DFT results

hexagonal WAl (#187), same cell size and shape as TiAl by optB88-vdW → density of states within about 0.2 eV of the Fermi level 0.644 states/eV per atom, mean Fermi velocity 6.118 10⁵ m/s